First-principles data

formula; symmetry; system; method; remark; result; experiment
CsTlI₄; P2₁/c, monoclinic; -; r²SCAN+rVV10; -; net magnetic moment 0.00 μB/atom; -
MnIn23As8Se23Br; Cm; -; r²SCAN+rVV10; -; formation energy -0.58 eV/atom; -
Sc2NiAl8; P4/mmm; -; r²SCAN; -; mean energy of a set of vacancies 1.17 eV; -
LiSiSe₂; P-1, triclinic; -; r²SCAN; -; calculated least direct gap 2.28 eV; -
Cs₂Ge₂SiO₇; Pmn2₁, orthorhombic; -; HSE06; -; calculated band gap 4.84 eV; -
BaSrGaTaO₆; F-43m, cubic; -; r²SCAN; -; net magnetic moment 0.00 μB/atom; -
Zn2GeS4; I-42m; (101) surface; r²SCAN; -; ionization energy 6.54 eV; -
Ag3Al2V3O12; Ia-3d; -; r²SCAN+rVV10; -; "shear modulus 49 GPa; Young's modulus 131 GPa"; -
AcSCl(201) surface; Pnma, orthorhombic; -; r²SCAN+rVV10; -; ionization energy 5.96 eV; -
FeCo₇Cu₂Te₂; P-3m1, trigonal; -; r²SCAN; -; formation energy 0.00 eV/atom; -
K₃BiO₃; I-43m, cubic; -; BEEF-vdW; -; net magnetic moment 0.00 μB/atom; -
CoNi3Pt2; C2/m; -; r²SCAN; -; formation energy -0.07 eV/atom; -
Ba₂NiPtO₆; P31m, trigonal; no spin; r²SCAN+U; -; formation energy -1.84 eV/atom; -
CaCo₂Ge₂; I4/mmm, tetragonal; -; r²SCAN; -; "shear modulus 68 GPa; Young's modulus 162 GPa"; -
Zr2MoAl3; P4/mmm; -; r²SCAN; -; calculated band gap 0.00 eV; -
Zn₂₃PdO₂₄(101) surface; C2/m, monoclinic; -; r²SCAN; -; surface energy 0.83 J/m2; -
Fe₂Mo₃O₁₂; P2₁/c, monoclinic; -; r²SCAN+U; -; bulk modulus 19 GPa; -
TlGaTe₂; C2/c, monoclinic; carriers: holes; HSE06 with spin-orbit coupling where it matters, at 300 K; -; density-of-states mass of the holes in HSE06 0.32 mₑ; -
In2TeO6; P321; (11-21) surface; r²SCAN+rVV10; may be polar; surface energy 1.50 J/m2; -
Li5TaO5; C2/m; (010) surface; r²SCAN; -; surface energy 0.72 J/m2; -
WNiB; Pnma; (112) surface, no spin; r²SCAN; -; work function 4.99 eV; -
NaYCo6F16; I422; -; r²SCAN+U; -; "density 4.69 g/cm³; energy above competing phases 69 meV/atom"; -
Sr₂NiO₄(111) surface; Pbam, orthorhombic; no spin; r²SCAN; -; ionization energy 3.11 eV; -
Sc3Al5O12; Ia-3d; -; a learned potential, on slabs that it relaxed and DFT didn't; -; "mean surface energy of the equilibrium shape, from slabs that a learned potential relaxed and DFT didn't 1.98 J/m²; share of the equilibrium shape on its main form of face, from slabs that a learned potential relaxed and DFT didn't 70 %; flatness of the equilibrium shape, from slabs that a learned potential relaxed and DFT didn't 1; elongation of the equilibrium shape, from slabs that a learned potential relaxed and DFT didn't 1; sphericity of the equilibrium shape, from slabs that a learned potential relaxed and DFT didn't 0.95"; -
Ga2S3; P-4m2; -; HSEsol; -; formation energy -0.78 eV/atom; Ga2S3 (Cc): formation enthalpy -516.3 kJ/mol (298 K)
Mg₂RhN₂; I4/mmm, tetragonal; -; r²SCAN; -; "largest atomic moment 0.70 μB; magnetisation 0.00 T; size of the spin polarisation at Fermi level 0.00 %; lead of parallel spins over the best other order -134 meV per magnetic atom"; -
SrBr₂(311) surface; Pa-3, cubic; -; r²SCAN+rVV10; perhaps lowered by a distortion; surface energy 0.36 J/m2; -
TaVO₅; P4/n, tetragonal; -; r²SCAN; -; "shear modulus 56 GPa; Young's modulus 125 GPa"; -
Zn₁₉Hf₃Zr₁₆NbN₄₀; Cm, monoclinic; -; r²SCAN; -; "density 6.62 g/cm³; energy above competing phases 36 meV/atom; cohesive energy 5.35 eV/atom"; -
Y₂₃CuAl₈O₄₈; Pm, monoclinic; -; HSE06; -; calculated band gap with spin-orbit coupling 2.54 eV; -
FeBe; P4/mmm; (201) surface; r²SCAN; -; surface energy 2.72 J/m2; -
Fe₁₄Pd₄₄BeSi; Pm, monoclinic; -; r²SCAN; -; net magnetic moment 1.02 μB/atom; -